Computed values

When Bi at the Pb position (Bi_Pb) in ordered PbZr0.8Ti0.2O3 [Cm, #8] (site 2a at -0.0 0 0.41, in the growth that favours it most) is calculated with r²SCAN with HSE06 band edges, the E_form (E_F at midgap) is -0.15 eV.
When the (100) surface of SrCa(O2)2 [C2] (ending in half a plane of O over O, from the bulk band edges) is calculated with DFT (r2SCAN), the CBM depth below vacuum is 2.3 eV.
When O at the As position (O_As) in Ca5Sn2As6 [Pbam, #55] (site 4h at 0.07 0.39 0.5, in the growth that favours it most) is calculated with r²SCAN+rVV10 with HSE06 band edges, the E_form (E_F at midgap) is 1.41 eV.
We ran r²SCAN with HSE06 band edges on the Nb vacancy (V_Nb) in ZnZrNb2O8 [P2, #3] (site 1d at 0.5 0.89 0.5) (remark: further charges may be stable) and found that its number of unpaired electrons in the +3 charge state is 0.00, its number of unpaired electrons in the +2 charge state is 1, its number of unpaired electrons in the +1 charge state is 0.00, its number of unpaired electrons in the 0 charge state is 1, its number of unpaired electrons in the -1 charge state is 2 and its number of unpaired electrons in the -5 charge state is 0.00.
We ran DFT (r2SCAN) on the LiPrGe2(0 0 1) surface [Pnma, #62] (outermost layer Ge, subsurface Pr) and found that its shift of the outer Ge atoms toward the vacuum, relative to the slab midplane is -0.04 Å.
We ran DFT (r2SCAN) on a neutral Pt vacancy in L10 FePt [P4/mmm] (Pt-rich) and found that its formation energy E_f is 2.2 eV.
When Ru hopping between interstitial positions in HfO2 (hafnium(IV) oxide) (polar orthorhombic, singly positive, unpaired electrons: 1) is calculated with DFT (r2SCAN) (remark: this method missed its lab check), the migration barrier along [0 0 1] is 2.44 eV.
When a (1 0 0)-oriented surface of NaUO2(BO3) [Pbcm, #57] (outermost layer Na, subsurface O) is calculated with DFT (r2SCAN), the shift of the outer Na atoms toward the vacuum, relative to the slab midplane is -0.35 Å.